cassiterite (tin dioxide), aluminum–aluminum complex ($\mathrm{Al_{Sn}}$–$\mathrm{Al_{Sn}}$), global-minimum configuration found for each charge state | HSE06 (remark: the supercell may bias an open shell's anisotropy; not checked against measurements) | change in defect formation energy at -1.5% volumetric strain under hydrostatic deformation, charge state 0: -264 meV | change in defect formation energy at +1.5% volumetric strain under hydrostatic deformation, charge state 0: 239 meV | E$_{form}$(ε$_{biax}$ = -2%) − E$_{form}$(ε$_{biax}$ = 0), (001) plane, q = 0: -346 meV | E$_{form}$(ε$_{biax}$ = +2%) − E$_{form}$(ε$_{biax}$ = 0), (001) plane, q = 0: 206 meV | change in defect formation energy at -1% strain under uniaxial stress along [100] for charge state 0, most favorable orientation: -33 meV | change in defect formation energy at +1% strain under uniaxial stress along [100] for charge state 0, most favorable orientation: 26 meV
SiH$_2$Cl$_2$* scission to SiH$_2$Cl* + Cl* over Ni-terminated δ-phase Ni$_2$Si (100) (lattice axes b < a < c) carrying 2.9 preadsorbed PF$_3$ per nm², surface cell area 1.05 nm² | harmonic transition-state theory on rev-vdW-DF2 (remark: this method missed its lab check on clean surfaces' barriers; the layer rearranges into a higher form than its reference, and a lower one may exist; the barrier may be too low, as DFT didn't follow the whole path) | 300 °C reverse rate constant per site at unit coverages, log10(k/s⁻¹): 3.3 | common logarithm of the reaction probability per surface collision from the gas phase at 300 °C, layer blocking not included: 0.0
cubic CuBe [Pm$\bar{3}$m, #221], pure shear stress on the (112) plane in the [$\bar{1}$$\bar{1}$1] direction | RPBE (remark: not checked against measurements; the structure may change to another form before the highest stress) | engineering shear strain at peak shear stress: 28 %
alpha-alumina [R$\bar{3}$c, #167], nitrogen–fluorine complex ($\mathrm{N_{O}}$–$\mathrm{F_{O}}$), charge -1, spin 1/2, about C1 symmetry, nucleus: N with 4 Al at 1.83 to 1.90 Å, part of the defect, 3.24 Å from the atom with the most spin | HSE06 (remark: this charge is never the stable one) | site-projected net spin of p character (PAW sphere): 0.008 electrons